Simulation summary

compound & space group & experimental value & theory & calculated direct band gap [eV] \\
\hline
rhombohedral AgInS₂ & R3̄m & AgInS2 (chalcopyrite, I-42d): band gap = 1.9 eV (direct, at unspecified low temperature, electroreflectance) & r2SCAN & 0.43 \\